DFT results

gas-phase reaction Se(NiPr2)2 → Se(NiPr2) + NiPr2 | PBE0-D3(BJ) | Se-N bond distance to the departing ligand in the reactant complex: 1.834 Å | sum of Wiberg-Mayer bond orders to the leaving ligand: 0.90 | reciprocal of the compliance constant of the bond that breaks: 224 N/m | Σq_Bader over the atoms of the leaving ligand, reactant state: -0.38 e | electronic bond dissociation energy without fragment relaxation: 180 kJ mol⁻¹
the gas-phase reaction SeCl(NH2) → SeCl + NH2 | PBE0-D3(BJ) | Se-N bond distance to the departing ligand in the reactant complex: 1.783 Å | sum of Wiberg-Mayer bond orders to the leaving ligand: 1.09 | reciprocal of the compliance constant of the bond that breaks: 337 N/m | Σq_Bader over the atoms of the leaving ligand, reactant state: -0.31 e | electronic bond dissociation energy without fragment relaxation: 294 kJ mol⁻¹